DFT results

We ran rev-vdW-DF2 on a two-dimensional (2D) nanosheet of LaFI₂ (bilayer, one layer rotated by 180°, I directly above La) and found that its electron affinity (EA) is 3.98 eV.

We ran r2SCAN on alpha-TiAu and found that its electronic density of states near the Fermi level (within about 0.4 eV) is 0.530 states/eV per atom.

We ran OFR2 on Au3GaTe4 (space group I-42m) and found that its electronic density of states near the Fermi level (within about 0.4 eV) is 0.497 states/eV per atom.

When CsRbCu2SSe (space group Cm) (2 + 2 superlattice) is calculated with PET-MAD-S 1.6 (machine-learned potential), the incompressibility is 17 GPa.

We ran PBEsol on SrCuP (space group P-6m2) and found that its elastic constant C33 is 116.9 GPa, its elastic constant C44 is 40.23 GPa, its isotropic Poisson ratio (VRH) is 0.231, its longitudinal sound speed in the polycrystalline material is 5.284 km s⁻¹, its transverse acoustic velocity v_T in polycrystalline form is 3.127 km s⁻¹ and its Debye temperature from elastic constants is 379.0 K.

We ran PET-MAD-S 1.6 (machine-learned potential) on NbMoAs₂ (space group C2) ((3+3) SL) and found that its incompressibility is 161 GPa.

We ran PET-OMat-S (machine-learned potential) on LaAuCuSn₂ (space group P4/nmm) and found that its V/N is 23.2 Å3/atom.

When NbSnAs (space group P4/nmm) is calculated with LDA, the electronic density of states near the Fermi level (within about 0.4 eV) is 0.364 states/eV per atom.

We ran HSE06 on TaNbIr6 (space group P-6m2) (1 + 1 superlattice) and found that its theoretical band gap is 0.00 eV.

We ran r2SCAN on Cu₂GeTeSe₂ (space group Cmc2₁) and found that its median ħω of optical transitions is 2.529 eV.

We ran PBEsol on Ti2RuIr (space group Fm-3m) and found that its electronic density of states near the Fermi level (within about 0.4 eV) is 1.157 states/eV per atom.

When Ru₂Pt₃ (space group R3̄m) is calculated with r2SCAN, the ΔE_f is -0.02 eV per atom.

When Sc₂RuCu (space group Fm3̄m) is calculated with optB86b-vdW, the electronic density of states near the Fermi level (within about 0.4 eV) is 0.548 states/eV per atom.

When Ag₃Au₃Sn₂ (space group Pmn2₁) ((2+2) SL) is calculated with v2-sregTM (remark: doubtful), the electronic density of states near the Fermi level (within about 0.4 eV) is 0.277 states/eV per atom.

When Y₄CdPdAg₂ (space group P4/mmm) ((1+1) SL) is calculated with PBEsol+DMFT, the max. long-lived d moment (PM state) is 0.017 μB, the maximum instantaneous local moment of a d shell is 0.744 μB and the effective mass enhancement is 1.002.

When zinc blende AlN is calculated with LDA, the theoretical band gap is 3.25 eV. In the lab, AlN (F-43m) shows a band gap of 5.4 eV (zincblende, indirect).